First-principles data

hexagonal AsNa3Sb2Sr3 (P-62m), under an applied pressure of 3 GPa; HSE06; theoretical minimum direct energy gap 1.745 eV
SrPdAuSi2 (I-4m2), -1.2% uniaxial strain along [110]; vdW-DF2; DOS within ~0.2 eV of E_F 0.469 states/eV per atom; strain energy per atom 0.450 meV per atom; stress along the uniaxial loading direction (positive for tension) -0.571 GPa
cubic LiRhSnZr (F-43m); LDA (remark: without LO-TO splitting); highest phonon wavenumber at q = 0 (without LO–TO splitting) 395 cm⁻¹
Sr2ZnHg3Al4 (Amm2); PBEsol; K_0 62 GPa
tetragonal PbSe2Zn (I-42d); PET-OMAD-S (machine-learned potential) (remark: doubtful: it relaxed to a cell whose proportions differ from the given one's by over 8%); single-crystal elastic constant C11 97.81 GPa; single-crystal elastic constant C12 55.44 GPa; single-crystal elastic constant C13 34.47 GPa; single-crystal elastic constant C33 22.58 GPa; single-crystal elastic constant C44 10.27 GPa
monoclinic AgPb2S4Y (P2/m); HSE06; average volume per atom 23.9 Å^3/atom
monoclinic Cu2Ga2STe3 (C2); PBEsol; wavenumber of the lowest-lying optical phonon at the Brillouin zone centre (negative if imaginary) 59.58 cm⁻¹
monoclinic Al4NbTa3 (Pm); HSE12+SOC; average volume per atom 16.6 Å^3/atom
rhombohedral GeMo3SnW3 (R3); r²SCAN; DOS within ~0.2 eV of E_F 0.469 states/eV per atom
hexagonal N5Nb4Ta (P-6m2); LDA (VWN); DOS within ~0.2 eV of E_F 0.114 states/eV per atom
SeOF2 (P1); HSE06+D3(BJ); theoretical E_g 5.79 eV
trigonal Cd2STe (P3m1); PBEsol; single-crystal elastic constant C44 11.88 GPa; Poisson's ratio (Voigt–Reuss–Hill average) 0.366; polycrystalline P-wave velocity 3.518 km s⁻¹; transverse elastic wave velocity in the polycrystal 1.616 km s⁻¹; Debye characteristic temperature from elastic data 175.8 K
trigonal LiSe2Zr (P-3m1); LDA; wavenumber of the lowest-lying optical phonon at the Brillouin zone centre (negative if imaginary) 149.8 cm⁻¹
trigonal CdCl6RhTl (P312), (10-10) in-plane biaxial strain of +0.5%; HISS+SOC; average volume per atom 28.9 Å^3/atom
hexagonal AlAu2GaO4 (P-6m2); HISS; theoretical minimum direct energy gap 2.942 eV
tetragonal CuNi2Sn (I4/mmm), (001) in-plane biaxial strain of -2%; LDA+SOC; theoretical E_g 0.00 eV
rhombohedral Br6Cu2Te (R-3), +1.2% uniaxial strain parallel to [1-100]; HSE06+D3 (remark: doubtful: the cell may not be fully relaxed); average volume per atom 30.2 Å^3/atom
hexagonal AsCaRu (P-6m2); HSE06; theoretical E_g 0.00 eV
I4BrCl (P1); rVV10 (remark: doubtful); m_e* 1.08 m₀
tetragonal AlInMgTe4 (I-4), +2% uniaxial strain parallel to [100]; HSE06; theoretical E_g 2.26 eV
tetragonal Fe2Ni3Pd (P4/mmm); PBEsol (remark: without LO-TO splitting); highest phonon wavenumber at q = 0 (without LO–TO splitting) 295 cm⁻¹
K2Ti2F4BrCl3 (I4mm); r²SCAN (remark: doubtful: the run may have ended in a false, metastable or unconverged electronic or spin state); DOS within ~0.4 eV of E_F 0.363 states/eV per atom; largest normal-mode wavenumber at the simulation cell's Brillouin-zone center 542.9 cm⁻¹
tetragonal Li4S4Ti (I-42m); SevenNet-l3i5 (machine-learned potential); average volume per atom 21.1 Å^3/atom
tetragonal Ag2GeLaSi (I4mm), (001) in-plane biaxial strain of +2.4%; HISS; wavenumber of the lowest-lying optical phonon at the Brillouin zone centre (negative if imaginary) 76.18 cm⁻¹